First-principles data

Compound; Space group; Theory; Result
TlPb2InF8; P2/m; r2SCAN; "nearest neighbours (In–F) 2.10 Å; nearest neighbours (Pb–F) 2.43 Å; nearest neighbours (Tl–F) 2.69 Å"
Mg₂AlSi₂; P1̄; r2SCAN; "nearest neighbours (Si–Si) 2.40 Å; nearest neighbours (Al–Si) 2.52 Å; nearest neighbours (Mg–Si) 2.72 Å"
Bi₃AuS₅; C2/m; r2SCAN+rVV10; "nearest neighbours (Au–S) 2.34 Å; nearest neighbours (Bi–S) 2.58 Å"
Rb₃Li₂F₅; I4/mmm; r2SCAN; "nearest neighbours (Li–F) 1.87 Å; nearest neighbours (Rb–F) 2.77 Å"
Ba2PuO3N; Immm; r2SCAN; "nearest neighbours (Pu–N) 2.10 Å; nearest neighbours (Pu–O) 2.20 Å; nearest neighbours (Ba–O) 2.61 Å"
Y₅Co; C2/m; r2SCAN; "nearest neighbours (Y–Co) 2.88 Å; nearest neighbours (Y–Y) 3.35 Å"
SrLa₃Zn₄; P4/mmm; r2SCAN; "nearest neighbours (La–Zn) 3.24 Å; nearest neighbours (Sr–Zn) 3.31 Å"
FeNi₂GaN; P4/mmm; r2SCAN; "nearest neighbours (Ni–N) 1.88 Å; nearest neighbours (Fe–N) 1.89 Å; nearest neighbours (Fe–Ga) 2.66 Å"
Sr₂ScBi₂; Ibam; r2SCAN+rVV10; "nearest neighbours (Sc–Bi) 2.95 Å; nearest neighbours (Sr–Bi) 3.37 Å"
MoRh2Pt; Ama2; r2SCAN; "nearest neighbours (Mo–Rh) 2.70 Å; nearest neighbours (Rh–Pt) 2.70 Å; nearest neighbours (Rh–Rh) 2.70 Å"
C₁₄H₁₄O₃; P1̄; r2SCAN+rVV10; "nearest neighbours (C–H) 1.08 Å; nearest neighbours (C–O) 1.21 Å; nearest neighbours (C–C) 1.33 Å"
La₆Ag₅Sn; Immm; r2SCAN; "nearest neighbours (La–Ag) 3.28 Å; nearest neighbours (La–Sn) 3.35 Å"
Rb₂LiVI₆; C2/m; r2SCAN+U+rVV10; "nearest neighbours (V–I) 2.79 Å; nearest neighbours (Li–I) 2.88 Å; nearest neighbours (Rb–I) 3.59 Å"
Ag₂MgF₅; Pbcn; r2SCAN; "nearest neighbours (Mg–F) 1.96 Å; nearest neighbours (Ag–F) 2.17 Å"
Rb₄NaCuO₂Se; P4/mmm; r2SCAN+rVV10; "nearest neighbours (Cu–O) 1.79 Å; nearest neighbours (Na–O) 2.21 Å; nearest neighbours (Rb–O) 2.84 Å; nearest neighbours (Rb–Se) 3.49 Å"
Mg4RuIrGe2; P-6m2; r2SCAN; "nearest neighbours (Ir–Ge) 2.46 Å; nearest neighbours (Ru–Ge) 2.46 Å; nearest neighbours (Mg–Mg) 2.85 Å"
Mg₁₄FeZn; Amm2; r2SCAN; "nearest neighbours (Mg–Fe) 2.93 Å; nearest neighbours (Mg–Zn) 2.94 Å; nearest neighbours (Mg–Mg) 3.02 Å"
Tl₂CuBrCl₃; Cmmm; r2SCAN+U+rVV10; "nearest neighbours (Cu–Cl) 2.27 Å; nearest neighbours (Cu–Br) 2.73 Å; nearest neighbours (Tl–Br) 3.20 Å"
SrCaRh; Cmce; r2SCAN; "nearest neighbours (Rh–Rh) 2.64 Å; nearest neighbours (Ca–Rh) 2.90 Å; nearest neighbours (Sr–Rh) 3.01 Å"
Ca₃PdCu; P2₁/m; r2SCAN; "nearest neighbours (Cu–Cu) 2.38 Å; nearest neighbours (Ca–Pd) 2.98 Å; nearest neighbours (Ca–Cu) 3.00 Å"
YCu₂Zn₄; I4/mmm; r2SCAN; "nearest neighbours (Cu–Cu) 2.50 Å; nearest neighbours (Zn–Zn) 2.51 Å; nearest neighbours (Y–Zn) 2.82 Å"
BaCa₃S₄; P4/mmm; r2SCAN+rVV10; "nearest neighbours (Ca–S) 2.77 Å; nearest neighbours (Ba–S) 2.96 Å"
plutonium dodecaboride (PuB₁₂); Fm3̄m; r2SCAN; "nearest neighbours (B–B) 1.71 Å; nearest neighbours (Pu–B) 2.78 Å"
C₆H₁₀N₂O₂; P1̄; r2SCAN+rVV10; "nearest neighbours (H–N) 1.02 Å; nearest neighbours (C–H) 1.09 Å; nearest neighbours (C–O) 1.24 Å; nearest neighbours (C–N) 1.33 Å"